DFT results

With DFT-r2SCAN, we obtain for In₂Pd₄Y₃ (space group C2/m) a unscreened plasma energy of free electrons of 3.70 eV, a least unscreened plasma energy over polarisations of 2.75 eV, a lowest plasmon of 11.88 eV, a plasmonic quality −ε1/ε2 at 633 nm of 0.41, a sunlight absorbed by an opaque piece of 40 % and a daylight through a 10 nm film of 41 %.
Calculations on Y4GeTe3 (space group I4/mmm) with r2SCAN+rVV10 yield a unscreened plasma energy of free electrons of 4.06 eV, a least unscreened plasma energy over polarisations of 3.23 eV, a lowest plasmon of 15.82 eV, a sunlight absorbed by an opaque piece of 59 %, a daylight through a 10 nm film of 49 % and a width of hyperbolic range of 0.00 eV.
Calculations on Sn₂Pd₈Te (space group I4/mmm) with DFT-r2SCAN yield a unscreened plasma energy of free electrons of 4.55 eV, a least unscreened plasma energy over polarisations of 4.25 eV, a plasmonic quality −ε1/ε2 at 633 nm of 0.53, a sunlight absorbed by an opaque piece of 36 %, a daylight through a 10 nm film of 28 % and a width of hyperbolic range of 0.00 eV.
With DFT-r2SCAN, we obtain for Sn₆Rh₄Mg (space group I4̄2m) a unscreened plasma energy of free electrons of 2.98 eV, a least unscreened plasma energy over polarisations of 2.20 eV, a lowest plasmon of 14.98 eV, a sunlight absorbed by an opaque piece of 52 %, a daylight through a 10 nm film of 23 % and a width of hyperbolic range of 0.00 eV.
With DFT-r2SCAN, we obtain for ScZr6Zn (space group Amm2) a unscreened plasma energy of free electrons of 2.05 eV, a least unscreened plasma energy over polarisations of 1.85 eV, a lowest plasmon of 15.37 eV, a plasmonic quality −ε1/ε2 at 633 nm of 0.11, a sunlight absorbed by an opaque piece of 37 % and a daylight through a 10 nm film of 20 %.
With DFT-r2SCAN, we obtain for Ca2RhSnGe (space group C2/m) a unscreened plasma energy of free electrons of 3.19 eV, a least unscreened plasma energy over polarisations of 2.36 eV, a lowest plasmon of 12.87 eV, a sunlight absorbed by an opaque piece of 48 %, a daylight through a 10 nm film of 34 % and a width of hyperbolic range of 0.00 eV.
With r2SCAN+rVV10, we obtain for BeCsP (space group P4/nmm) a unscreened plasma energy of free electrons of 1.22 eV, a least unscreened plasma energy over polarisations of 0.66 eV, a lowest plasmon of 9.11 eV, a sunlight absorbed by an opaque piece of 80 %, a daylight through a 10 nm film of 76 % and a width of hyperbolic range of 0.00 eV.
With DFT-r2SCAN, we obtain for In₄Ru (space group Im3̄m) a unscreened plasma energy of free electrons of 4.58 eV, a lowest plasmon of 1.27 eV, a width of clear window above plasmon of 0.00 eV, a sunlight absorbed by an opaque piece of 47 %, a daylight through a 10 nm film of 15 % and a mean interband ε2 from 800 to 2500 nm of 8.9.
Calculations on B2 AlDy with DFT-r2SCAN yield a unscreened plasma energy of free electrons of 3.89 eV, a lowest plasmon of 13.85 eV, an interband onset of 0.47 eV, a plasmonic quality −ε1/ε2 at 633 nm of 0.03, a sunlight absorbed by an opaque piece of 41 % and a daylight through a 10 nm film of 15 %.
Calculations on TiCoAl (space group Pnma) with DFT-r2SCAN yield a unscreened plasma energy of free electrons of 2.67 eV, a least unscreened plasma energy over polarisations of 2.28 eV, a lowest plasmon of 17.07 eV, a plasmonic quality −ε1/ε2 at 633 nm of 0.08, a sunlight absorbed by an opaque piece of 40 % and a daylight through a 10 nm film of 18 %.
Calculations on Al₃Pt₂Ru (space group P4/mmm) with DFT-r2SCAN yield a unscreened plasma energy of free electrons of 5.89 eV, a least unscreened plasma energy over polarisations of 4.00 eV, a lowest plasmon of 20.69 eV, a plasmonic quality −ε1/ε2 at 633 nm of 0.37, a sunlight absorbed by an opaque piece of 40 % and a daylight through a 10 nm film of 34 %.
Calculations on VNiRuGe (space group I-4m2) with DFT-r2SCAN yield a unscreened plasma energy of free electrons of 2.28 eV, a least unscreened plasma energy over polarisations of 2.08 eV, a lowest plasmon of 17.31 eV, a sunlight absorbed by an opaque piece of 41 %, a daylight through a 10 nm film of 14 % and a width of hyperbolic range of 0.00 eV.
With DFT-r2SCAN, we obtain for Sr8Al (space group I4/mmm) a unscreened plasma energy of free electrons of 2.27 eV, a lowest plasmon of 8.39 eV, a plasmonic quality −ε1/ε2 at 633 nm of 0.87, a sunlight absorbed by an opaque piece of 37 %, a daylight through a 10 nm film of 51 % and a width of hyperbolic range of 0.00 eV.
With DFT-r2SCAN, we obtain for MoSi2-type ZnTi₂ a unscreened plasma energy of free electrons of 3.85 eV, a least unscreened plasma energy over polarisations of 3.46 eV, a lowest plasmon of 15.86 eV, a sunlight absorbed by an opaque piece of 44 %, a daylight through a 10 nm film of 19 % and a width of hyperbolic range of 0.00 eV.
Calculations on Mo₃Ta (space group Imma) with DFT-r2SCAN yield a unscreened plasma energy of free electrons of 6.50 eV, a least unscreened plasma energy over polarisations of 5.58 eV, a lowest plasmon of 11.10 eV, a plasmonic quality −ε1/ε2 at 633 nm of 0.08, a sunlight absorbed by an opaque piece of 35 % and a daylight through a 10 nm film of 16 %.
With DFT-r2SCAN, we obtain for InTiPt₂ (space group Pmmn) a unscreened plasma energy of free electrons of 3.60 eV, a least unscreened plasma energy over polarisations of 3.10 eV, a lowest plasmon of 12.44 eV, a sunlight absorbed by an opaque piece of 46 %, a daylight through a 10 nm film of 24 % and a width of hyperbolic range of 0.00 eV.
With DFT-r2SCAN, we obtain for Pt₅Pd (space group P4/mmm) a unscreened plasma energy of free electrons of 7.68 eV, a least unscreened plasma energy over polarisations of 7.45 eV, a plasmonic quality −ε1/ε2 at 633 nm of 1.1, a sunlight absorbed by an opaque piece of 19 %, a daylight through a 10 nm film of 18 % and a width of hyperbolic range of 0.00 eV.
Calculations on VFe2Pd (space group P4/mmm) with DFT-r2SCAN yield a unscreened plasma energy of free electrons of 4.34 eV, a least unscreened plasma energy over polarisations of 4.29 eV, a lowest plasmon of 10.88 eV, a sunlight absorbed by an opaque piece of 39 %, a daylight through a 10 nm film of 12 % and a width of hyperbolic range of 0.00 eV.
With DFT-r2SCAN, we obtain for Ta₅Si₃N (space group P6₃/mcm) a unscreened plasma energy of free electrons of 3.74 eV, a least unscreened plasma energy over polarisations of 3.27 eV, a lowest plasmon of 21.13 eV, a plasmonic quality −ε1/ε2 at 633 nm of 0.12, a sunlight absorbed by an opaque piece of 41 % and a daylight through a 10 nm film of 23 %.
Calculations on Ga₂Cu₂Pd₂ZrHf (space group P4̄m2) with DFT-r2SCAN yield a unscreened plasma energy of free electrons of 3.99 eV, a lowest plasmon of 14.06 eV, a sunlight absorbed by an opaque piece of 49 %, a daylight through a 10 nm film of 31 %, a width of hyperbolic range of 0.00 eV and a mean interband ε2 from 800 to 2500 nm of 25.
Calculations on SnIn₆Mg₅ (space group Immm) with DFT-r2SCAN yield a unscreened plasma energy of free electrons of 7.35 eV, a least unscreened plasma energy over polarisations of 6.61 eV, a lowest plasmon of 11.65 eV, a plasmonic quality −ε1/ε2 at 633 nm of 1.8, a sunlight absorbed by an opaque piece of 14 % and a daylight through a 10 nm film of 14 %.
Calculations on Al₄PtSr (space group Cmcm) with DFT-r2SCAN yield a unscreened plasma energy of free electrons of 4.91 eV, a least unscreened plasma energy over polarisations of 3.31 eV, a lowest plasmon of 14.36 eV, a plasmonic quality −ε1/ε2 at 633 nm of 0.37, a sunlight absorbed by an opaque piece of 35 % and a daylight through a 10 nm film of 26 %.
Calculations on CuPdTaTi (space group P4mm) with DFT-r2SCAN yield a unscreened plasma energy of free electrons of 4.24 eV, a least unscreened plasma energy over polarisations of 3.29 eV, a lowest plasmon of 15.11 eV, a sunlight absorbed by an opaque piece of 43 %, a daylight through a 10 nm film of 17 % and a width of hyperbolic range of 0.00 eV.
With DFT-r2SCAN, we obtain for Ir₃ZrSc₂ (space group P4/mmm) a unscreened plasma energy of free electrons of 5.19 eV, a least unscreened plasma energy over polarisations of 3.70 eV, a lowest plasmon of 13.21 eV, a plasmonic quality −ε1/ε2 at 633 nm of 0.29, a sunlight absorbed by an opaque piece of 40 % and a daylight through a 10 nm film of 30 %.
With DFT-r2SCAN, we obtain for AlZn₂Au₂ (space group Pmmn) a unscreened plasma energy of free electrons of 7.78 eV, a least unscreened plasma energy over polarisations of 6.33 eV, a lowest plasmon of 11.68 eV, a plasmonic quality −ε1/ε2 at 633 nm of 1.9, a sunlight absorbed by an opaque piece of 20 % and a daylight through a 10 nm film of 37 %.
Calculations on Ag₂SrSi₂ (space group P4/nmm) with DFT-r2SCAN yield a unscreened plasma energy of free electrons of 5.50 eV, a least unscreened plasma energy over polarisations of 4.81 eV, a lowest plasmon of 12.87 eV, a plasmonic quality −ε1/ε2 at 633 nm of 1.1, a sunlight absorbed by an opaque piece of 35 % and a daylight through a 10 nm film of 50 %.
With DFT-r2SCAN, we obtain for Zr6IrAu (space group I4/mmm) a unscreened plasma energy of free electrons of 3.49 eV, a least unscreened plasma energy over polarisations of 3.08 eV, a lowest plasmon of 16.03 eV, a plasmonic quality −ε1/ε2 at 633 nm of 0.34, a sunlight absorbed by an opaque piece of 36 % and a daylight through a 10 nm film of 21 %.
With DFT-r2SCAN, we obtain for PdNi₃ (space group I4/mmm) a unscreened plasma energy of free electrons of 7.03 eV, a plasmonic quality −ε1/ε2 at 633 nm of 0.71, a sunlight absorbed by an opaque piece of 25 %, a daylight through a 10 nm film of 19 %, a width of hyperbolic range of 0.00 eV and a mean interband ε2 from 800 to 2500 nm of 35.
With DFT-r2SCAN, we obtain for Sn₂CuPdSr (space group I4̄m2) a unscreened plasma energy of free electrons of 5.51 eV, a least unscreened plasma energy over polarisations of 5.24 eV, a lowest plasmon of 12.27 eV, a plasmonic quality −ε1/ε2 at 633 nm of 0.32, a sunlight absorbed by an opaque piece of 41 % and a daylight through a 10 nm film of 44 %.
With DFT-r2SCAN, we obtain for ZnPtPd (space group Cm) a unscreened plasma energy of free electrons of 5.80 eV, a least unscreened plasma energy over polarisations of 4.66 eV, a plasmonic quality −ε1/ε2 at 633 nm of 0.47, a sunlight absorbed by an opaque piece of 32 %, a daylight through a 10 nm film of 25 % and a width of hyperbolic range of 0.00 eV.
Calculations on B32 InLi with DFT-r2SCAN yield a unscreened plasma energy of free electrons of 2.83 eV, a lowest plasmon of 11.49 eV, a sunlight absorbed by an opaque piece of 41 %, a daylight through a 10 nm film of 11 % and a mean interband ε2 from 800 to 2500 nm of 27.
With DFT-r2SCAN, we obtain for Hf2FeCo (space group Fm-3m) a unscreened plasma energy of free electrons of 4.63 eV, a lowest plasmon of 18.67 eV, a sunlight absorbed by an opaque piece of 49 %, a daylight through a 10 nm film of 22 % and a mean interband ε2 from 800 to 2500 nm of 15.